[r²SCAN] Li2SrGeO4 (P3_121, No. 152): Ge 4s electron count per atom (filled states) = 0.5, occupied Ge 4s band center relative to the valence band maximum = -5.80 eV, Ge 4p electron count per atom (filled states) = 1.0, occupied Ge 4p band center relative to the valence band maximum = -3.03 eV, O 2p electron count per atom (filled states) = 5.2, occupied O 2p band center relative to the valence band maximum = -1.36 eV
[r²SCAN] Mg2NiAs2 (P63/mmc): Ni quadrupolar coupling constant CQ (absolute value) = 20.3 MHz, maximum nickel nuclear quadrupole resonance (NQR) frequency = 10.1 MHz
[r2SCAN+rVV10 shifted to the HSE06 gap] C11H8BrN3O3 (P21): refractive index (589 nm, 48° from c) = 1.72, nb(589 nm) = 1.79, refractive index n at 27° from [100] (λ = 589 nm) = 2.04
[r2SCAN+rVV10] C10H16ClN3O3 (P-1, No. 2): shortest H–O distance = 0.98 angstrom, shortest H–N distance = 1.04 angstrom, shortest C–H distance = 1.08 angstrom, shortest O–N distance = 1.24 angstrom, shortest C–N distance = 1.37 angstrom, shortest H–Cl distance = 2.08 angstrom
[r2SCAN+rVV10] TiP2Se6 (Fdd2, No. 43): average Bader volume per Ti atom = 9.8 Å^3, average Bader volume per P atom = 14.5 Å^3, average Bader volume per Se atom = 35.2 Å^3
[r²SCAN] HfZrIr (Pnma), 193Ir Mössbauer spectrum: Ir Mössbauer isomer shift with respect to iridium metal = 2.40 mm/s
[r²SCAN] GdLuCu2O2S2 (P4mm, No. 99): formation energy = -2.19 eV/atom
[r²SCAN] SrCaZnSi3 (Fmmm, No. 69): mean net atomic charge of Sr from Bader analysis = 1.32 e, mean net atomic charge of Ca from Bader analysis = 1.39 e, mean net atomic charge of Zn from Bader analysis = -0.35 e, mean net atomic charge of Si from Bader analysis = -0.79 e